{"compound": "Y₂BeAlBO₇", "space_group": "P2₁", "method": "r²SCAN", "B_0 [GPa]": 176}
{"compound": "CaFe₂Ni₃", "space_group": "P6/mmm", "method": "r²SCAN", "B_0 [GPa]": 129}
{"compound": "SbB4As3O16", "space_group": "P-4", "method": "r²SCAN", "B_0 [GPa]": 53}
{"compound": "Mg₄InGa₇Te₁₆", "space_group": "P-4", "method": "r²SCAN", "B_0 [GPa]": 31}